DFT-PBEsol gives InGa2Al2P5 (space group R3m) (+3% biaxial strain in the (11-20) plane, other dimensions held) a hole mass (harmonic mean over directions) of 0.272 m_e, an energy relative to the unstrained cell of 21.74 meV/atom and a mean in-plane stress, positive in tension of 5.214 GPa.
DFT-r2SCAN predicts that Pb3MgNb2O9 (lead magnesium niobate) (space group P-3m1, #164) has a hole mass (harmonic mean over directions) of 0.489 m_e.
PBE+D3 predicts that MgCl2 (magnesium chloride) (space group P42/mnm, #136) (+2% (001) biaxial strain) has a hole mass (harmonic mean over directions) of 1.586 m_e, an energy relative to the unstrained cell of 3.448 meV/atom and a mean in-plane stress, positive in tension of 1.181 GPa.
DFT (LDA) gives CuInGeS4 (space group I-4, #82) ((001) in-plane biaxial strain of +2.4%, no out-of-plane cell relaxation) a hole mass (harmonic mean over directions) of 0.423 m_e, an energy relative to the unstrained cell of 6.829 meV/atom and a mean in-plane stress, positive in tension of 2.068 GPa.
DFT-PBEsol predicts that SnGeS3Se (space group P1) (remark: doubtful) has a hole mass (harmonic mean over directions) of 0.515 m_e.
DFT-PBEsol gives hexagonal delafossite YCuO2 (remark: doubtful) a hole mass (harmonic mean over directions) of 1.727 m_e.
DFT-r2SCAN gives CaSnMoO6 (space group P312, #149) (remark: doubtful) a hole mass (harmonic mean over directions) of 4.088 m_e.
RPBE predicts that MgMnF4 (space group Cmmm, #65) (remark: doubtful) has a hole mass (harmonic mean over directions) of 5.411 m_e.